Computed values

Task: estimate the rev-vdW-DF2 result for the band of the rock of CH3 bonded to C (the 2nd highest in wavenumber of 3 such; 2 modes per cell) at the reacting site after the step O-H* + Hf(NEtMe)4 → O-Hf(NEtMe)3* + HNEtMe on α-cristobalite SiO2(101) slab bearing 4.9 single silanols (≡Si-OH) per square nanometer of surface (1.6 nm² cell) (remark: not checked against measurements; the product may have lower forms).
Answer: IR intensity per cell from the dynamic dipole normal to the surface 6.3 km/mol

Q: What does scalar-relativistic ωB97M-V give for the isolated neutral Ar–Rh diatomic system (lowest electronic state found, relative to the separate atoms) (remark: not checked against measurements)?
A: The V(r = 0.6 Å) is 840.0 eV, the V(r = 0.7 Å) is 507.8 eV, the V(r = 0.8 Å) is 302.2 eV, the V(r = 0.9 Å) is 181.5 eV, the V(r = 1 Å) is 112.5 eV and the V(r = 1.1 Å) is 71.97 eV.

Task: estimate the LAK result for Ta3B2 (P4/mbm) (remark: not checked against measurements).
Answer: ballistic conductance per unit area across the (001) plane 0.601 ×10¹⁵ S/m², ballistic conductance per unit area across the (100) plane 0.447 ×10¹⁵ S/m², ballistic conductance per unit area across the (110) plane 0.439 ×10¹⁵ S/m², ballistic conductance per unit area across the (101) plane 0.552 ×10¹⁵ S/m², ballistic conductance per unit area across the (111) plane 0.523 ×10¹⁵ S/m² and orientation-averaged ballistic conductance per unit area 0.486 ×10¹⁵ S/m²

Task: estimate the r²SCAN result for an O atom (neighbours Ga at 1.77 Å (which has 4 O), Zn at 1.94 Å (4 O), In at 2.15 Å (5 O); 1.8 Å from the defect) at an O vacancy (charge +2; the missing O was bonded to 1 In, 1 Ga and 1 Zn; nearest metals Ga at 2.2 Å, In at 2.3 Å, Zn at 2.3 Å, Zn at 2.7 Å and Zn at 3.2 Å) in InGaZnO4 (amorphous, quench rate = 3 K/ps) (remark: not checked against measurements; a learned potential made the glass; without the cell's charged background, about 0.2 eV higher per unit of positive charge; with the core hole its sign may differ).
Answer: ΔEB(O 1s, initial state) with respect to the pristine-film O average 0.38 eV and initial-state chemical shift of the O 1s XPS binding energy from the same atom's defect-free value 0.56 eV

Task: estimate the HSE06 result for a substitutional hydrogen impurity at the fluorine site (H_F) in alpha-aluminium trifluoride (R-3c) (with the pure elements as reservoirs) (remark: not checked against measurements).
Answer: ΔHf (EF = E_VBM + Eg/2) 5.07 eV, preferred defect charge q with the electron chemical potential at mid-gap 0.00 e, formation energy at the VBM for charge state +2 -3.87 eV and formation energy at the VBM for charge state 0 5.07 eV

Task: estimate the harmonic transition-state theory on r2SCAN+rVV10//rev-vdW-DF2 result for the conversion of adsorbed N2H4 and adsorbed iodine into adsorbed NH2NH and adsorbed HI on Mo(110) (remark: the same calculation in rev-vdW-DF2 missed its lab check on barriers).
Answer: log10 of the forward rate constant in s⁻¹ at 200 °C, per site at unit coverages -8.2, log10 of the forward rate constant in s⁻¹ at 300 °C, per site at unit coverages -4.4, log10 of the forward rate constant in s⁻¹ at 400 °C, per site at unit coverages -1.7 and log10 of the reverse reaction rate per site in s⁻¹ at unit coverages and 300 °C 5.9

Q: What does r2SCAN+rVV10 give for a freestanding (111)-oriented monoclinic HfO2 (P21/c) thin film with a thickness of 3 cation layers (with 4 H2O taken up on each face per 49 Å² cell) (remark: not checked against measurements)?
A: The effective coordination number in cation layer 1 from the surface, averaged over both faces is 6.7 and the effective coordination number in cation layer 2 from the surface, averaged over both faces is 6.6.

Q: What does PBE0-D3(BJ)//ωB97X-D3(BJ) give for dissociative ionization of gas-phase Si(O)H(OH) by electron impact to give SiH(OH)⁺ + O + 2e⁻ (remark: not checked against measurements)?
A: The thermochemical threshold Eth(0 K) is 14.76 eV.

Q: What does B2GP-PLYP-D3(BJ)//ωB97X-D3(BJ) give for the electron-attachment-induced cleavage of vapor-phase SO2Cl2 into neutral SOCl2 and the atomic oxygen anion (remark: not checked against measurements)?
A: The thermochemical threshold Eth(0 K) is 2.52 eV.

Task: estimate the optB88-vdW//rev-vdW-DF2 result for the reaction CH2C(O)CHC(CH2)O* → CH2C(O)CHC(CH)O* + H* on Ru(0001) precovered with 3.9 CO per nm² (1.02 nm² cell) (remark: not checked against measurements).
Answer: ΔE_rxn (species adsorbed separately) 0.47 eV

Q: What does RPBE give for O-vacancy defect near the interface of an amorphous Al2O3 film on amorphous InGa3Zn2O8 (0.3 Å into the amorphous InGa3Zn2O8 from interface 1, total charge 0, reaction: the O vacancy + H2 → 2 H on its cations) (remark: one path at one site in one model; the products have a lower arrangement; not checked against measurements)?
A: The barrier height for the reverse reaction is 0.57 eV and the energy of reaction (final minus initial state) is 0.78 eV.

Q: What does PBEsol give for the band of the antisymmetric Si-H stretch of SiH3 bonded to Ge (2 modes per cell) at the reacting site after the step Si2H6(g) → SiH3* + SiH3* (at neighbouring atoms of two dimers in one row (bare Si and bare Ge)) on (2×1) Si(001) with H termination everywhere else (2.4 nm² cell) (remark: the product may have lower forms)?
A: The d_avg of the bonds involved in the stretching mode is 1.499 Å.

Task: estimate the HSE06 result for V_O+H+F near the interface of amorphous Al2O3 on amorphous InGaZn4O7 (0.2 Å into the amorphous Al2O3 from interface 1) (remark: one site in one model; a nearby site is lower; a lower state of another sort isn't counted; not checked against measurements).
Answer: binding energy (positive if bound) relative to a free H atom and a free F atom (charge +1 before and after) 5.86 eV

Q: What does DD-RSH-CAM give for a substitutional gold impurity at the silicon site (Au_Si) in zircon-type ZrSiO4 (remark: spin-orbit coupling matters here, and is left out; less sure for a partly filled d or f shell)?
A: The (0/+) CTL above the VBM is 1.65 eV, the donor ionization energy (0/+) is 6.32 eV, the acceptor ionization energy (-/0) is 2.86 eV, the (-/0) CTL below the CBM is 5.12 eV, the (2-/-) CTL above the VBM is 4.12 eV and the (2-/-) CTL below the CBM is 3.86 eV.

Task: estimate the rev-vdW-DF2 result for SiI2CH3/t-MoSi2(112) (Si-terminated).
Answer: Bader charge on the adsorbate (net) -0.15 e, ΔWF on adsorption, 1.24 nm² per adsorbate 0.07 eV and top harmonic vibrational frequency of the adsorbed species 3036 1/cm

Task: estimate the LAK on r2SCAN geometries result for an O atom (bonded to 3 Ga; 3.60 Å from the defect) at interstitial H (charge +1; as a hydroxyl; nearest metals Ga at 2.4 Å, Ga at 2.5 Å, Ga at 2.8 Å, Ga at 3.3 Å and Ga at 3.3 Å) in Ga2O3 in the amorphous state (remark: such values missed their lab check; a learned potential made the glass; includes a lasting rearrangement of the glass).
Answer: electric quadrupole coupling constant C_Q of the O-17 nucleus 5.08 MHz

Task: estimate the ωB97X-D3(BJ) result for gaseous NMe2 (name: dimethylaminyl radical).
Answer: net charge on each CH3 group from Hirshfeld population analysis 0.08 e, Hirshfeld charge on N -0.16 e, Hirshfeld spin population of each CH3 fragment 0.12 and Hirshfeld atomic spin population of nitrogen 0.75

Task: estimate the transition-state theory on r2SCAN+rVV10 result for the reaction [C2H5O]* + Ru(tmm)(CO)3 → [C2H5O]Ru(tmm)(CO)2* + CO (Ru(tmm)(CO)3 = tricarbonyl(trimethylenemethane)ruthenium) at a full inhibitor layer of ethanol (bound by EtOH → C2H5O* + ½ H2; 4.2 per nm²), less one molecule per cell, on bare Pt(111) (1.67 nm² cell, gas at 10 Pa) (remark: not checked against measurements; with estimated vibrations).
Answer: log10 of the net rate per site in s⁻¹ at 150 °C, for this reaction in the absence of competing ones -13.2, log10 of the net rate per site in s⁻¹ at 250 °C, for this reaction in the absence of competing ones -11.0 and log10 of the net rate per site in s⁻¹ at 350 °C, for this reaction in the absence of competing ones -9.5

Q: What does ωB97X-D3(BJ) give for gaseous Ru(allyl)Cl(CO)3⁻ (doublet, rearranged, anion of: (allyl)tricarbonylchlororuthenium)?
A: The zero-point energy is 2.610 eV.

Q: What does CCSD(T)//ωB97X-D3(BJ) give for the gas-phase dissociative electron attachment e⁻ + AsH2(NHtBu) → AsH(NHtBu)⁻ + H (remark: not checked against measurements)?
A: The thermochemical threshold Eth(0 K) is 1.92 eV.

Task: estimate the r2SCAN+rVV10 result for a single Li adatom on freestanding graphene with a divacancy passivated by 4 H atoms, one per edge atom (where it lands, in a periodic sheet of 74 atoms).
Answer: Φ (atom side) 3.20 eV

Q: What does r2SCAN+rVV10 give for SnMe(NMe2)3 adsorbed on hydroxylated α-Al2O3(0001), with 15.3 bridging OH per nm² (coverage 0.73 per nm², intact)?
A: The minimum H-bond length, surface O-H···N (H···acceptor distance) is 1.93 Å, the largest Δr(Sn–N) upon adsorption is 0.034 Å and the largest Δr(C–N) upon adsorption is 0.017 Å.

Q: What does r2SCAN + transition-state theory with a kT/h prefactor give for an oxygen vacancy close to the Si(001)–SiO2 interface in structural model 2 (1.4 Å into the Si from interface 1, total charge 0, reaction: Si-Si + H2 → Si-H + H-Si) (remark: one path at one site in one model; may include a change elsewhere in the stack; the reactants have a lower arrangement; not checked against measurements)?
A: The log₁₀ of the forward reaction rate (s⁻¹) including zero-point energy at 125 °C is -13.0 and the log₁₀ of the forward reaction rate (s⁻¹) including zero-point energy at 400 °C is -2.2.

Q: What does LDA give for tin-doped HfO2 in the polar Pca2_1 phase, Sn on 3.12% of cation sites (stress-free, one quasi-random Hf31SnO64 cell, single domain, axis 1 the long one and 3 along the polarization as counted from fluorite) (remark: not checked against measurements)?
A: The stiffness tensor element c44 is 96 GPa, the stiffness tensor element c55 is 100 GPa and the stiffness tensor element c66 is 143 GPa.

Q: What does r²SCAN give for a substitutional cadmium impurity at the gallium site (Cd_Ga) in alpha-gallium mononitride (net spin 1 μB at charge 0 and 0 μB at charge -1) (remark: such values missed their lab check)?
A: The PL FWHM (0 K, electron capture, initial charge 0) is 0.30 eV.

Q: What does HSE06-D3(BJ) on r2SCAN+rVV10 geometries give for a parallel bilayer of MoSe2 midway between AbA BcB and AbA CaC stacking (at +4% biaxial strain, sites lettered from the bottom, anions in capitals) (remark: not checked against measurements; sensitive to the layer spacing, which this method didn't relax)?
A: The total energy relative to the AbA BcB configuration is 33.62 meV per unit cell.

Task: estimate the ωB97X-D3(BJ) result for gaseous CFBr (name: bromofluoromethylene).
Answer: zero-point energy 0.140 eV

Q: What does B2GP-PLYP-D3(BJ)//ωB97X-D3(BJ) give for the gas-phase ion-pair formation e⁻ + GeCl2(NEtMe) → GeCl2⁻ + NEtMe⁺ (rearranged) + e⁻ (remark: not checked against measurements)?
A: The thermochemical threshold Eth(0 K) is 5.05 eV.

Q: What does HSE06 give for threefold-coordinated Si atom bonded to two N and one O, close to the Si4O5N2/Si(001) interface (1.9 Å into the amorphous Si4O5N2 from interface 1, total charge 0, reaction: Si• + HCl → Si-Cl + H) (remark: one path at one site in one model; an end point may not be fully relaxed; not checked against measurements)?
A: The EIS relative to neutral DB + HCl(g) is -0.07 eV, the energy at the top of the minimum-energy path relative to the unreacted neutral dangling bond and isolated HCl is 0.83 eV, the energy of the reaction-path end point relative to the neutral dangling bond and HCl at infinite separation is 0.30 eV and the reaction energy referenced to isolated reactants, with the products fully separated is 0.20 eV.

Task: estimate the rev-vdW-DF2 result for the reaction Rh(MeCp)(chd)* → Rh(cyclo[C(CH2)CHCHCHCH])(chd)* + H* on Rh(211) (chd: 1,3-cyclohexadiene) (remark: this method missed its lab check).
Answer: ETS − EIS, with the adsorbed reactant as initial state 0.46 eV and ETS relative to the gas-phase reactant -2.69 eV

Q: What does LC-ωPBE-D3(BJ)/SMD//B3LYP-D4 give for the attack of aqueous OH⁻, accompanied by N(CH3)4⁺, that breaks the Ge–Ge bond of the Ge cluster model GeH2(GeH3)-GeH3 (3 further explicit waters, etchant at 1 mol/L, its parts already together, direct path with no adduct) (remark: this method missed its lab check)?
A: The Gibbs free energy of association of the separated reactants into the reactant complex at 25 °C is 18.2 kJ/mol, the relative Gibbs energy ΔG of the intermediate (bond cleaved, incoming group bound to the central atom, 25 °C, separated reactants as zero) is 91.4 kJ/mol, the G_rel of the 2nd TS (H transfer, 25 °C, reference: reactants at infinite separation) is 107.2 kJ/mol and the relative free energy of the product complex (PC) at 25 °C, with the sum of the isolated reactants set to zero is 31.3 kJ/mol.

Q: What does LAK + Boltzmann transport with a constant mean free path give for LaOs4As12 (Im-3) (r2SCAN structure) (remark: not checked against measurements)?
A: The relative resistivity change in a transverse magnetic field (orbital effect, averaged over three axes, B times mean free path of 100 T nm) is 1.9 %, the relative resistivity change in a transverse magnetic field (orbital effect, averaged over three axes, B times mean free path of 1000 T nm) is 34 %, the longitudinal orbital MR (three-axis average, field × mean free path = 100 T nm) is 0.77 % and the longitudinal orbital MR (three-axis average, field × mean free path = 1000 T nm) is 9.2 %.